Calculated properties

When a regular near-interface Si–Si bond in SiO2/Si0.5Ge0.5(001) (Si0.5Ge0.5 pseudomorphic to Si) (1.6 Å into the Si0.5Ge0.5 from interface 1, total charge 0, reaction: among the atoms of Si-Si + H2O, a step that breaks Si-Si and O-H and forms Si-O, Si-H and Si-O) is calculated with HSE06 (remark: one path at one site in one model; a more direct path may be much lower; not checked against measurements), the activation barrier in the forward direction is 2.54 eV and the activation energy for the reverse reaction, Ea,r is 2.21 eV.